{"compound": "Be2Br3Cl", "space_group": "Cm", "method": "PET-OMat-S+D3(BJ) (machine-learned potential)", "ΔHf [eV/atom]": -1.34}